SSeSn (P3m1, No. 156), two-dimensional structure, 3-layer-thick film
functional: r2SCAN+D3(BJ)
remark: doubtful
electron affinity (EA): 5.24 eV

Bi2SeTe2 (R3m, No. 160), two-dimensional structure, 2-layer-thick film
functional: HSE06@PBE
remark: doubtful
electron affinity (EA): 4.96 eV

GaInSe2 (Cm, No. 8), two-dimensional structure, 2-layer-thick film
functional: rVV10
remark: doubtful
electron affinity (EA): 4.28 eV

InN, (110) film, about 11 Å thick, with Al for the outermost In
functional: PBE0@PBE
electron affinity (EA): 4.66 eV